Computed values

DFT (PBEsol) predicts that ordered InCl₀.₅Br₀.₅ (R-3m) (remark: doubtful) has a conduction-band effective mass of 0.23 m₀.